DFT results

| Crystal | System | Method | Remark | Result |
|---|---|---|---|---|
| CH₃CHCH adsorbate on RuAl(100), Al-terminated | - | rev-vdW-DF2 | this method missed its lab check | formation energy relative to CH₄(g) and H₂(g) 2.64 eV |
| atomic O on CH-precovered Ir(111) (5.8 CH/nm²) | 1.03 nm² of surface per periodic cell | rev-vdW-DF2 | this method missed its lab check on clean surfaces | formation energy relative to H₂O(g) and H₂(g) 0.94 eV; adsorption energy relative to that on the clean surface (positive = destabilized) 0.49 eV |
| substitutional nitrogen impurity (N_O) in amorphous InGaZnO₄ prepared by melt quenching at 3 K/ps | O site with Zn–O = 1.99 Å and In–O = 2.03, 2.05 Å before defect formation, E_F = E_CBM, chemical potentials from ½N₂ and ½O₂ | HISS | a learned potential made the glass; not checked against measurements, and a related check on crystals missed; a single hole may be bound too weakly; one site in one model | energy required to form the defect in charge state 0 4.73 eV |
| interstitial H near the interface of nitrided SiO2 on 4H-SiC(11-20) | 3.8 Å into the amorphous SiO2 from interface 2, bonded to 1 N at charge +1, bonded to 1 Si at charge -1, Fermi level at the VBM of 4H-SiC, against H2 molecules | r²SCAN | one site in one model; its depth differs with its charge; not checked against measurements | formation energy of the +1 charge state -0.91 eV |
| CNH adsorbed on Al/Ni-terminated NiAl(110) precovered with 6.4 CN per nm² | 0.94 nm² cell | RPBE//rev-vdW-DF2 | the same calculation in rev-vdW-DF2 missed its lab check on clean surfaces; the layer rearranges into a higher form than its reference, and a lower one may exist | E_form (ref. CH₄(g), NH₃(g), H₂(g)) 3.34 eV; adsorption energy relative to that on the clean surface (positive = destabilized) 0.46 eV |
| Mo(cyclo[CCHCHCHCHCH]) adspecies on the (111) surface of molybdenum | - | rev-vdW-DF2 | this method missed its lab check | formation energy relative to Mo(s), CH₄(g) and H₂(g) 4.57 eV |
| Ti(N(CH3)2)N adsorbed on N/Ti-terminated TiN(100) | - | r2SCAN+rVV10//rev-vdW-DF2 | the same calculation in rev-vdW-DF2 missed its lab check | formation energy referenced to solid Ti and gas-phase CH₄, NH₃ and H₂ 1.02 eV |
| RuCl₂(CO)₂ on Ru(0001) with 5.9 preadsorbed N atoms per nm² | 1.02 nm² of surface per periodic cell | RPBE//rev-vdW-DF2 | the same calculation in rev-vdW-DF2 missed its lab check on clean surfaces | ΔE_f (vs. Ru(s), CH₄(g), H₂O(g), HCl(g), H₂(g)) 3.05 eV; adsorption energy relative to that on the clean surface (positive = destabilized) 1.37 eV |
| substitutional Cl at the O site in a-InGaZnO with In:Ga:Zn = 2:1:1 | mean over sites, E_F = E_c, versus ½Cl₂ and ½O₂ | r²SCAN | a learned potential made the glass; not checked against measurements | energy required to form the defect in charge state +1 1.73 eV |
| substitutional N at the O site in a-InGaZnO with In:Ga:Zn = 2:3:1 | O position with first-shell Ga at 1.84, 1.87 Å and In at 2.07 Å in the undefected host, E_F at the CB minimum, (1/2)N₂ and (1/2)O₂ as energy references | HSE06 (relaxed in HSE06) | a learned potential made the glass; not checked against measurements, and a related check on crystals missed; one site in one model; the glass itself moved as HSE06 relaxed it | energy required to form the defect in charge state +1 6.33 eV; energy required to form the defect in charge state 0 4.59 eV; energy required to form the defect in charge state -1 3.48 eV |
| SiHI2 adsorbed on Si-terminated CoSi2(111) precovered with 4.0 (Cp) per nm² | 1.49 nm² of surface per periodic cell | rev-vdW-DF2 | this method missed its lab check on clean surfaces; the layer rearranges into a higher form than its reference, and a lower one may exist | E_form (ref. HI(g), SiH₄(g), H₂(g)) -1.13 eV |
| F_i in a-Ga-Zn-O (Ga:Zn = 2:1) | fluoride site in the -1 state, F–cation distances 1.92 Å (Ga) and 2.10 Å (Zn), E_F at the CB edge, ref. ½F₂ | r²SCAN | a learned potential made the glass; not checked against measurements; one site in one model | energy required to form the defect in charge state -1 -3.61 eV |
| an interstitial N2 molecule in amorphous In-Zn oxide (In:Zn = 1:3) | at a site beside a void where it rests at charge 0 as an N2 molecule, with N bonded to Zn at 2.50 Å, and N bonded to no metal, Fermi level at the conduction band minimum, against N2 gas | HSE06 (relaxed in HSE06) | a learned potential made the glass; not checked against measurements; without dispersion; one site in one model | energy required to form the defect in charge state 0 1.43 eV |
| Cl_O in a-Ga₂O₃ | O site, originally CN = 3 with r(O–Ga) = 1.81, 1.89, 1.90 Å, E_C − E_F = 0, w.r.t. ½Cl₂ and ½O₂ | HISS | a learned potential made the glass; not checked against measurements; one site in one model; the ion has left its site, so it's more like an interstitial near a neutral vacancy | energy required to form the defect in charge state -1 2.74 eV |
| CH2C(CH2)NC(CH3)NC(CH2)CH2 adsorbed on Ni-terminated δ-Ni2Si(100) (axes b < a < c) | - | RPBE//rev-vdW-DF2 | the same calculation in rev-vdW-DF2 missed its lab check | E_form (ref. CH₄(g), NH₃(g), H₂(g)) 10.96 eV |
| an O vacancy near the interface of amorphous Al2O3 on amorphous InGa3Zn2O8 | 5.2 Å into the amorphous Al2O3 from interface 1, at a site bonded to 4 Al, Fermi level at the VBM of amorphous InGa3Zn2O8, against O2 molecules | HSE06 | one site in one model; not checked against measurements | formation energy of the +1 charge state 2.85 eV; formation energy of the 0 charge state 6.47 eV |
| oxygen interstitial (O_i) in a-In-Ga-Zn-O with In:Ga:Zn = 1:4:1 | at a site where it rests at charge 0 as a peroxide ion, with O bonded to Ga at 1.91 Å, Zn at 1.94 Å, and O bonded to Ga at 1.86 Å, In at 2.26 Å, Fermi level at the conduction band minimum, against ½O2 | HISS | a learned potential made the glass; not checked against measurements, and a related check on crystals missed; one site in one model | energy required to form the defect in charge state -2 -2.45 eV |
| CH₃CHCH adsorbate on Al-terminated γ-TiAl (110) | - | optB88-vdW//rev-vdW-DF2 | the same calculation in rev-vdW-DF2 missed its lab check | formation energy relative to CH₄(g) and H₂(g) 2.41 eV |
| an O vacancy near the interface of SiO2 on Si0.75Ge0.25(110) strained to Si | 3.4 Å into the amorphous SiO2 from interface 2, at a site bonded to 2 Si, Fermi level at the VBM of Si0.75Ge0.25, against O2 molecules | HISS | one site in one model; not checked against measurements | formation energy of the +2 charge state 6.07 eV; formation energy of the 0 charge state 5.55 eV |
| interstitial O in amorphous In-Ga-Zn oxide (In:Ga:Zn = 5:1:3) | at a site where it rests at charge 0 as a peroxide ion, with O bonded to Zn at 2.02 Å, Zn at 2.03 Å, In at 2.40 Å, and O bonded to In at 2.13 Å, In at 2.14 Å, Fermi level at the conduction band minimum, against ½O2 | HSE06 | a learned potential made the glass; not checked against measurements, and a related check on crystals missed; one site in one model; includes a lasting rearrangement of the glass | energy required to form the defect in charge state -2 -0.55 eV |
| PH adsorbate on Mo₃Si(110), Si-terminated | - | RPBE//rev-vdW-DF2 | the same calculation in rev-vdW-DF2 missed its lab check | formation energy relative to PH₃(g) and H₂(g) -0.90 eV |
| substitutional Cl at the O site in a-InGaZnO with In:Ga:Zn = 5:1:6 | former O site (originally 3 × Zn at 1.94/1.97/2.03 Å, 1 × In at 2.10 Å), E_F at CB edge, vs. 1/2 Cl₂ and 1/2 O₂ | HSE06 (relaxed in HSE06) | a learned potential made the glass; not checked against measurements; one site in one model | energy required to form the defect in charge state +1 1.39 eV |
| Ni(tmeda) adsorbed on Si-terminated NiSi2(111) | tmeda: tetramethylethylenediamine | rev-vdW-DF2 | this method missed its lab check | formation energy referenced to solid Ni and gas-phase CH₄, NH₃ and H₂ 3.86 eV |
| SiH3SiH adsorbed on Mo/Si-terminated tetragonal MoSi2(110) | - | r2SCAN+rVV10//rev-vdW-DF2 | the same calculation in rev-vdW-DF2 missed its lab check | formation energy relative to SiH₄(g) and H₂(g) -1.95 eV |
| oxygen interstitial (O_i) in a-In-Ga-Zn-O with In:Ga:Zn = 10:1:1 | at a site where it rests at charge 0 as a peroxide ion, with O bonded to In at 2.29 Å, In at 2.37 Å, and O bonded to Zn at 2.07 Å, In at 2.18 Å, In at 2.30 Å, Fermi level at the conduction band minimum, against ½O2 | r²SCAN | a learned potential made the glass; not checked against measurements, and a related check on crystals missed; one site in one model | energy required to form the defect in charge state 0 0.91 eV; energy required to form the defect in charge state -2 -0.16 eV |
| CHC adsorbate on Al₃Ti(110), Al-terminated | - | optB88-vdW//rev-vdW-DF2 | the same calculation in rev-vdW-DF2 missed its lab check | formation energy relative to CH₄(g) and H₂(g) 2.88 eV |
| Al(C₂H₅)(ads) on IrAl(110) with Al/Ir termination | - | RPBE//rev-vdW-DF2 | the same calculation in rev-vdW-DF2 missed its lab check | formation energy relative to Al(s), CH₄(g) and H₂(g) -0.06 eV |
| chlorine interstitial (Cl_i) in a-In-Ga-Zn-O with In:Ga:Zn = 1:1:4 | site optimized at q = -1 to chloride, Cl bound to Zn neighbors at 2.39 Å, 2.46 Å and 2.66 Å, ε_F at the CBM, Cl chemical potential from ½Cl₂ | HISS | a learned potential made the glass; not checked against measurements; one site in one model | energy required to form the defect in charge state -1 -1.44 eV |
| O_i in a-Ga-Zn-O (Ga:Zn = 1:2) | site where it relaxes to a peroxide ion in the 0 charge state, one O coordinated to Zn at 1.92 and 2.08 Å, the other to Ga at 1.88 Å and Zn at 2.03 Å, Fermi level at the CBM, relative to ½O₂ | HISS | a learned potential made the glass; not checked against measurements, and a related check on crystals missed; one site in one model; includes a lasting rearrangement of the glass | energy required to form the defect in charge state -2 -2.49 eV |
| atomic H adsorbed on Al-terminated θ-CuAl2(001) precovered with 9.6 Cl per nm² | 1.46 nm² of surface per periodic cell | optB88-vdW//rev-vdW-DF2 | the same calculation in rev-vdW-DF2 missed its lab check on clean surfaces; the surface itself rearranges; the layer has a lower arrangement that the search missed; may include a further rebuilding of the surface | formation energy referenced to gas-phase H₂ -0.30 eV; adsorption energy relative to that on the clean surface (positive = destabilized) -0.16 eV |
| nitrogen substituting for oxygen in amorphous indium zinc oxide with In:Zn = 5:1 | O site with Zn–O = 1.90 Å and In–O = 2.09, 2.22 Å before defect formation, E_F = E_CBM, chemical potentials from ½N₂ and ½O₂ | DD-PBE0 | a learned potential made the glass; not checked against measurements, and a related check on crystals missed; a single hole may be bound too weakly; one site in one model | energy required to form the defect in charge state 0 4.50 eV |
| SiClOCH(CH2N(CH3)2)(CH3) adsorbed on Ni/Si-terminated NiSi(010) (axes b < a < c) | - | optB88-vdW//rev-vdW-DF2 | the same calculation in rev-vdW-DF2 missed its lab check; some starts fell apart, so it may be short-lived | formation energy (against CH4(g), NH3(g), H2O(g), SiH4(g), HCl(g) and H2(g)) 0.83 eV |